First-principles data

4H-SiC in P6_3mc, No. 186, Cl atom occupying a C lattice site complexed with a P atom occupying a Si lattice site, 4H polytype, charge +1, spin 1/2, on the hexagonal site of C and the hexagonal site of Si, about Cs symmetry, nucleus: Si with 3 C at 1.83 Å and 1 Cl at 2.46 Å, with the most spin | r2SCAN on HSE06 geometries | net spin on the atom (in its Voronoi cell): 0.304 electrons
m-HfO2, Nb atom occupying a Hf lattice site complexed with an O vacancy, charge 0, spin 1/2, on the O site with 4 Hf at a mean 2.20 Å, about C1 symmetry, nucleus: Hf with 6 O at 2.02 to 2.26 Å, 3.33 Å from the atom with the most spin | PBEsol on HSE06 geometries | net spin on the atom (in its Voronoi cell): 0.014 electrons